Computed values

At the r²SCAN level, La3Hf (space group I4/mmm) shows a Hf-site Vzz of -10.5 ×10²¹ V/m², an EFG asymmetry parameter η at the Hf site of 0.00, a Hf quadrupolar coupling constant CQ (absolute value) of 858 MHz and a highest-frequency Hf NQR line of 184 MHz.